First-principles data

Within r2SCAN+rVV10, SiH2(NMe2)2 adsorbed on α-quartz SiO2(0001) with 9.7 geminal silanols per nm² (coverage 0.70 × 10¹⁴ cm⁻², molecular state) is found to have a smallest H-acceptor separation among surface-donated O-H···N hydrogen bonds of 1.56 Å, a largest Δd(Si-N) on adsorption of 0.057 Å, a largest Δd(C-N) on adsorption of 0.025 Å and a largest Δd(Si-H) on adsorption of -0.011 Å.
Within scalar-relativistic CCSD(T), an isolated neutral Be–Ag atom pair (lowest state found, referenced to the free atoms) (remark: not checked against measurements) is found to have an interatomic potential at 0.4 Å of 757.2 eV, an interatomic potential at 0.45 Å of 548.7 eV, an interatomic potential at 0.5 Å of 408.9 eV, an interatomic potential at 0.6 Å of 241.4 eV, an interatomic potential at 0.7 Å of 147.6 eV and an interatomic potential at 0.8 Å of 89.49 eV.
a wurtzite Al0.67Sc0.33N(0001) film sandwiched between two Pt(110) electrodes under short-circuit boundary conditions (8-cation-layer monodomain film, zigzag-chain ordering of the minority cation, abrupt interfaces, face-centered cubic platinum strained to match) was studied in LDA on r2SCAN+rVV10 geometries (remark: the same calculation in HSE06 missed its lab check; the electrode is strained by up to 6.5%), where its electron barrier height for polarization directed away from the interface equals 1.61 eV, its n-type Schottky barrier with polarisation pointing towards the interface equals 1.46 eV, its Φ_p (P pointing away from the interface) equals 1.06 eV and its φ_Bp at the interface where P points from the film into the electrode equals 1.21 eV.
Dissolved Ru in Rh [Fm-3m] was studied in optB86b-vdW on r2SCAN geometries (remark: the same calculation in r2SCAN missed its lab check on differences between solutes), where its equilibrium vacancy-mechanism diffusion activation energy Q, measured from its lowest-energy site equals 4.24 eV.